compound & method & energy depth of the first captured electron [eV] & effective electron correlation energy U [eV] & binding energy [eV] \\
\hline
threefold-coordinated oxygen vacancy adjacent to Ti in HfO$_{2}$ at Δμ(O) = −1.6 eV & hybrid DFT (HSE06) & 2.48 & 0.724 & 0.527 \\